DFT results

## Ag7Ni2 (space group I4/mmm, no. 139), initial structure: I4/mmm
DFT-PBEsol results
heat of formation: 0.12 eV per atom

## VWO5 (space group Cm, no. 8)
GAM results
remark: doubtful: it includes the strain energy of another functional's geometry
heat of formation: -1.78 eV per atom

## ordered Ge0.4Sn0.6S1.2Se0.8 (space group P3m1, no. 156)
rev-vdW-DF2 results
heat of formation: -0.33 eV per atom

## Ta2CN (space group I41/amd, no. 141)
MACE-MPA-0 (machine-learned potential) results
heat of formation: -0.82 eV per atom

## NbV2Sn6 (space group C222, no. 21)
PET-OMat-S (machine-learned potential) results
heat of formation: 0.09 eV per atom

## Mo4GaPbC2 (space group P-6m2, no. 187)
DFT-PBEsol results
heat of formation: -0.02 eV per atom

## La2SbTe (space group Fd-3m, no. 227)
DFT-PBEsol results
heat of formation: -1.46 eV per atom

## RbAgC2 (space group P42/mmc, no. 131)
DFT-PBEsol results
heat of formation: 0.45 eV per atom

## Cu2SrSnSe4 (space group I-42m, no. 121)
DFT-HSE06 results
remark: doubtful: it includes the strain energy of another functional's geometry
heat of formation: -0.81 eV per atom

## IrPt2PdSi4 (space group Pm)
DFT-r2SCAN results
heat of formation: -0.70 eV per atom

## Nb3Mn5Co3Zn (space group P3m1, no. 156)
SevenNet-l3i5 (machine-learned potential) results
heat of formation: -0.15 eV per atom

## ordered HfTa3Si0.5Ge1.5 (space group C2, no. 5)
OFR2 results
heat of formation: -0.44 eV per atom

## Cu4GeSb3 (space group Pm-3m, no. 221)
GAM results
heat of formation: 0.46 eV per atom

## Nb3CoBi (space group P21/m, no. 11)
DFT-HSE06 results
heat of formation: 0.12 eV per atom

## LaZn2In (space group Fm-3m, no. 225)
DFT-PBEsol results
heat of formation: -0.36 eV per atom

## AgZrPd2 (space group P63/mmc, no. 194)
DFT-PBEsol results
heat of formation: -0.42 eV per atom